Simulation summary

LAK on r2SCAN geometries predicts that an O atom (bonded to 2 In and 2 Zn; 3.82 Å from the defect) at interstitial H (charge -1; as H on metal; nearest metals Zn at 1.5 Å, Ga at 2.5 Å, Ga at 2.7 Å, In at 2.9 Å and Ga at 3.0 Å) in amorphous InGaZnO₄ quenched at 3 K/ps (remark: such values missed their lab check; a learned potential made the glass; usually not the lowest form at this charge; includes a lasting rearrangement of the glass) has a quadrupole coupling C_Q of ¹⁷O of -1.59 MHz.
HSE06 on r2SCAN geometries predicts that an O atom (bonded to 2 Ga and 1 Zn; 2.72 Å from the defect) at an O vacancy holding two H (charge +2; as one H on metal and a hydroxyl; the missing O was bonded to 2 Ga and 1 Zn; nearest metals Ga at 1.7 Å, Zn at 1.9 Å, Ga at 2.5 Å, Ga at 3.1 Å and In at 3.5 Å) in amorphous phase of In-Ga-Zn-O with 1:3:2 cation stoichiometry (remark: such values missed their lab check; a learned potential made the glass) has a quadrupole coupling C_Q of ¹⁷O of 5.91 MHz.
DFT-r2SCAN predicts that an O atom (bonded to 2 In, 1 Ga and 1 Zn; 2.51 Å from the defect) at an O vacancy (charge 0; the missing O was bonded to 2 Ga and 1 Zn; nearest metals Ga at 1.4 Å, Ga at 1.5 Å, Zn at 2.1 Å, Ga at 2.8 Å and Ga at 3.7 Å) in amorphous phase of In-Ga-Zn-O with 2:1:1 cation stoichiometry (remark: such values missed their lab check; a learned potential made the glass) has a quadrupole coupling C_Q of ¹⁷O of 4.08 MHz and a field-gradient asymmetry η of 0.72.